Calculations on InGaZnO4:Ge (R3m, 25% substitution on the Zn site, [Ge] = 3.1×10²¹ cm⁻³) (ordered uncharged dopants of point symmetry m, crystal with separate gallium and zinc layers, r2SCAN-optimized lattice of the undoped material, spin-orbit effects ignored) with LAK on r2SCAN geometries (remark: not checked against measurements; the host is distorted throughout the cell; the conduction band edge is ill-defined) yield a ΔE_C on doping, lowest sublevel of the split edge of -1.101 eV, an unfolding weight of the lowest-energy CBM sublevel of 44 %, a shift of the second-lowest split CBM level upon doping of 0.973 eV and a spectral weight of the second-lowest level formed by splitting of the conduction band edge E_c of 47 %. With HSE06 ΔSCF on r2SCAN+rVV10 geometries, we obtain for a surface Al atom (bonded to 3 O, and to Cl of the adsorbate; 0.3 Å above the adsorbate-free surface's top heavy atom; one of 3 alike) beside intact adsorbed InCl3 on pristine α-Al2O3(0001) (surface coverage 0.73 nm⁻²) (remark: its lab check passed, but had no case like this) an Al 2p3/2 binding energy shift relative to the substrate peak of 0.45 eV.